First-principles data

Cs2Cu2SnSe4 in Ibam by r2SCAN+rVV10 => cell volume per atom 28 Å³ per atom
Pt8Ru in P4/nmm, #129 by r²SCAN => cell volume per atom 15 Å³ per atom